DFT results

formula, space group, case, functional, remark, result, expt.
CsCl-type YbZn, -, "Li replacing Zn (Li_Zn), on 1 of 16 sublattice sites", OFR2, doubtful, "near-Fermi-level density of states (DOS, window half-width ≈ 0.4 eV) 0.566 states/eV per atom", -
rock salt NbC, Fm-3m, -, DFT (PBEsol), -, cell length a 4.443 angstrom; mass per unit volume 7.944 g/cm3; mean nearest-neighbour (NN) spacing 2.222 angstrom; mean nearest-neighbour (NN) distance of niobium for a coordination number of 6 2.222 angstrom, "a = 4.47 Å (face centered cubic), density 7.8 g/cm³ (face-centred cubic)"
Ti3Mo2, -, "(0001) film, about 9 Å thick ({111} on the underlying cubic axes), with V for the outermost Ti", DFT (PBEsol), -, net magnetic moment μ 0.21 μ_B/atom, -
Mg5Rh6Bi, Cmmm, "(010) surface, 19.8 Å film", r2SCAN+SOC, -, work function 4.27 eV, -